r2SCAN meta-GGA run on NiGeTe (No. 31) finished: unscreened plasma frequency = 3.71 eV, Fermi velocity vF (rms) = 5.02 ×10⁵ m/s, ρ0λ product = 19.5 ×10⁻¹⁶ Ω m², lowest plasma frequency ωp = 3.01 eV, plasma frequency along the direction where it is highest = 4.38 eV, product of bulk resistivity and mean free path (ρ0λ) along the optimal axis = 15.5 ×10⁻¹⁶ Ω m²